Calculated properties

We ran harmonic transition-state theory on rev-vdW-DF2 on the reaction Ir(CH2CHCHCH2)(Cp)* → Ir(cyclo[CCHCHCHCH])(CH2CHCHCH2)* + H* on Ir(211) precovered with 1.6 (Cp) per nm² (periodic surface cell of 1.82 square nanometres) (remark: this method missed its lab check on clean surfaces' barriers; the barrier may be too high, as the path starts above the reactants' lowest state; may be too fast, as any rise to the separated fragments isn't counted) and found that its log10(kf/s⁻¹) at 200 °C is 4.9, its log10(kf/s⁻¹) at 300 °C is 6.1, its log10(kf/s⁻¹) at 400 °C is 7.0 and its base-10 logarithm of the reaction probability per incident gas molecule at 300 °C, if not blocked by the layer is 0.0. When the reaction Rh(MeCp)(chd)* → Rh(cyclo[CH2CHCHCHCHCH])(MeCp)* + H* on Rh(211) precovered with 7.9 NH per nm² (1.78 nm² cell, chd: 1,3-cyclohexadiene) is calculated with harmonic transition-state theory on rev-vdW-DF2 (remark: this method missed its lab check on clean surfaces' barriers; the barrier may be too low, as DFT didn't follow the whole path; may be too fast, as any rise to the separated fragments isn't counted), the log10(kf/s⁻¹) at 200 °C is -8.0, the log10(kf/s⁻¹) at 300 °C is -4.8, the log10(kf/s⁻¹) at 400 °C is -2.6 and the base-10 logarithm of the reaction probability per incident gas molecule at 300 °C, if not blocked by the layer is -14.1. We ran harmonic transition-state theory on r2SCAN+rVV10//rev-vdW-DF2 on MoO₂I₂* → MoOI₂* + O* on Mo(110) precovered with 14.3 Al/nm² (periodic surface cell of 1.12 square nanometres) (remark: the same calculation in rev-vdW-DF2 missed its lab check on clean surfaces' barriers; it may split as it lands; may be too fast, as any rise to the separated fragments isn't counted) and found that its log10(kf/s⁻¹) at 200 °C is 4.9, its log10(kf/s⁻¹) at 300 °C is 6.3 and its log10(kf/s⁻¹) at 400 °C is 7.2.